Simulation summary

molybdenum disilicide in P4/mmm | rev-vdW-DF2 (remark: doubtful: it includes the strain energy of another functional's geometry) | enthalpy of formation: 0.21 eV per atom [experiment: MoSi2 (I4/mmm): formation enthalpy -131.9 kJ/mol (298 K)]
L12 trinickel aluminide | r²SCAN | cell length a: 3.526 Å | volumetric mass density: 7.691 g/cm³ | ⟨d_NN⟩: 2.493 Å | d_min(Ni–first shell): 2.493 Å | longest Ni–X distance (X = first-shell neighbor): 2.493 Å [experiment: a = 3.56 Å (L12, no ternary addition), density 7.5 g/cm³]
PtMn intermetallic in Pm-3m | r²SCAN (remark: not the ground state) | volumetric mass density: 13.77 g/cm³ | ⟨d_NN⟩: 2.696 Å | cell length a: 3.113 Å | average distance from the Mn site to its 8 nearest neighbors: 2.696 Å
lanthanum orthoantimonate in I41/a | HISS (remark: without LO-TO splitting) | highest-frequency Γ mode without LO–TO splitting: 794 1/cm